Computed values

| Formula | Symmetry | Case | Method | Result |
|---|---|---|---|---|
| Ca5Ga2N4 | Cmce | (010) surface, ending in half a plane of Ca over N and Ga | DFT (r2SCAN) | outward shift δz of outer Ca atoms with respect to mid-slab 0.07 Å |
| CdZn4O5 | I-4m2 | (1110) surface, ending in CdZn4O5 over CdZn4O5 | DFT (r2SCAN) | outward shift δz of outer Zn atoms with respect to mid-slab -0.28 Å; outward shift δz of outer Cd atoms with respect to mid-slab -0.03 Å |
| (1 0 1)-oriented Cu3Al surface | I4/mmm | terminated by half a plane of Cu over Cu and Al | DFT (r2SCAN) | outward shift δz of outer Cu atoms with respect to mid-slab -0.25 Å |
| (1 1 -1)-oriented YP5O14 surface | C2/c | terminated by O over half a plane of O, 2 O and PO | DFT (r2SCAN) | outward shift δz of outer O atoms with respect to mid-slab 0.10 Å |
| Y2B5 | P21/c | (001) surface, ending in half a plane of Y over B | DFT (r2SCAN) | outward shift δz of outer Y atoms with respect to mid-slab -0.07 Å |
| PaC2 | I4/mmm | (101) surface, ending in half a plane of Pa over C | DFT (r2SCAN) | outward shift δz of outer Pa atoms with respect to mid-slab -0.37 Å |
| (11-20)-oriented Zn2Mo3O8 surface | P6_3mc | terminated by O over half a plane of O and Mo | r²SCAN+U | outward shift δz of outer O atoms with respect to mid-slab 0.00 Å |
| AgInO(SO4) | C2/c | (110) surface, ending in O over AgOS | DFT (r2SCAN) | outward shift δz of outer O atoms with respect to mid-slab -0.25 Å |